Compound, Symmetry, Functional, Volume-specific absorption cross-section σ_abs/V of a small sphere in H₂O (400–700 nm) [μm²/μm³], Volume-specific absorption cross-section σ_abs/V of a small sphere in H₂O (700–1350 nm) [μm²/μm³]
ScNiRu2C, P4/mmm, r2SCAN meta-GGA, 9.4, 3.6